Crystal  Symmetry  Case  Functional  Result
Hf2CuAuGa2  P3m1  -  r2SCAN  DOS at the Fermi level 0.24 per eV per atom
BaAuInAl₂  I4mm, no. 107  -  r2SCAN  mean Bader basin volume V_Bader of Ba 26.6 Å³; mean Bader basin volume V_Bader of Au 35.7 Å³; mean Bader basin volume V_Bader of In 30.7 Å³; mean Bader basin volume V_Bader of Al 14.8 Å³
C₁₀H₅IO₃  P1̄, no. 2  -  r2SCAN+rVV10  per-atom electron population of the occupied C(2p) states 2.5; centroid of the occupied C 2p PDOS (E_VBM = 0) -5.50 eV; per-atom electron population of the occupied H(1s) states 0.7; centroid of the occupied H 1s PDOS (E_VBM = 0) -6.40 eV; per-atom electron population of the occupied O(2p) states 4.3; centroid of the occupied O 2p PDOS (E_VBM = 0) -4.26 eV
NaAgPuCl₅  C2/c, no. 15  -  r2SCAN+U  energy separation between the spin-up and spin-down valence band maxima 0.84 eV; E_CBM(opposite spin) − E_CBM 1.45 eV
Nb₄ZnSnC₂  P6̄m2, no. 187  -  r2SCAN  ε1 at 633 nm 1.6; ε″(633 nm) 17
ilmenite-type TlSbO₃  -  121Sb Mössbauer spectroscopy  r2SCAN+rVV10  Sb Mössbauer shift δ (w.r.t. InSb) 7.75 mm/s; e²qQ for Sb -1.82 mm/s; EFG tensor eigenvalue Vzz for Sb 4.16 ×10²¹ V/m²; quadrupole asymmetry parameter for antimony 0.00
Zr3Fe8Ir  R3m  -  r2SCAN  Ir spin moment magnitude (with SOC) 0.81 Bohr magnetons; total spin mag. moment incl. SO coupling 17.91 μB per formula unit
KGdP₂O₇·2H₂O  P2₁/c, no. 14  -  r2SCAN  EFG tensor eigenvalue Vzz for K -2.76 ×10²¹ V/m²; quadrupole asymmetry parameter for potassium 0.29; K quadrupolar coupling magnitude 4.02 MHz; highest NQR transition frequency for K 2.04 MHz; EFG tensor eigenvalue Vzz for Gd 7.49 ×10²¹ V/m²; quadrupole asymmetry parameter for gadolinium 0.33
PdSe₂S₂  P1̄, no. 2  -  r2SCAN  R(450 nm) 38 %; R(550 nm) 42 %; R(633 nm) 50 %; R(650 nm) 52 %
SmLuS₃  Cmcm, no. 63  -  r2SCAN  EFG tensor eigenvalue Vzz for Lu -8.21 ×10²¹ V/m²; quadrupole asymmetry parameter for lutetium 0.32; Lu quadrupolar coupling magnitude 693 MHz; highest NQR transition frequency for Lu 147 MHz
V₂AuAl  P4/mmm, no. 123  -  r2SCAN  optical absorption per unit volume of a small spherical particle in water between 400 and 700 nm 10 μm²/μm³; optical absorption per unit volume of a small spherical particle in water between 700 and 1350 nm 5.6 μm²/μm³
SiTe₂  I4̄2d, no. 122  -  r2SCAN+rVV10 shifted to the HSE06 gap  zero-frequency electronic refractive index 2.89; optical dielectric constant 8.37; index of refraction n for 589 nm light 3.32; static electronic birefringence 0.147; double refraction for 589 nm light 0.146; direct absorption edge (α = 1 μm⁻¹) 2.40 eV